Formula  Symmetry  Case  Functional  Remark  Result
α-quartz germanium dioxide  P3₁21  Ag on the Ge site  HSE06 hybrid DFT  -  shortest Ag–O separation, defect charge +3 1.92 Å; Ag displacement from the ideal lattice site, charge state +3 1.88 Å; shortest Ag–O separation, defect charge +2 1.98 Å; Ag displacement from the ideal lattice site, charge state +2 1.73 Å; shortest Ag–O separation, defect charge +1 2.00 Å; Ag displacement from the ideal lattice site, charge state +1 1.60 Å
amorphous In-Zn oxide (In:Zn = 1:3)  -  H atom (of a hydroxyl; nearest O at 0.969 and 2.34 Å; its O has Zn at 2.12 Å (which has 4 O), In at 2.21 Å (6 O), In at 2.27 Å (4 O)) at an O vacancy holding two H (charge +2; as one H on metal and a hydroxyl; the missing O was bonded to 1 In and 3 Zn; nearest metals In at 1.9 Å, Zn at 2.2 Å, Zn at 2.2 Å, Zn at 2.3 Å and In at 3.3 Å)  HSE06 on r²SCAN geometries  such values missed their lab check, which had only other elements; a learned potential made the glass  ²H QCC (C_Q) 0.293 MHz; EFG tensor asymmetry 0.03